Simulation summary

Compound; Symmetry; Method; Remark; Bulk/shear modulus ratio; Longitudinal speed of sound [km s⁻¹]; vt [km s⁻¹]; Average sound speed v_avg [km s⁻¹]; Debye temperature [K]; Minimum phonon thermal conductivity [W/m-K]
CuNb3N; Cmcm; r²SCAN; metallic, and in good metals electrons carry most of the heat; 2.72; 6.29; 3.12; 3.51; 432; 1.2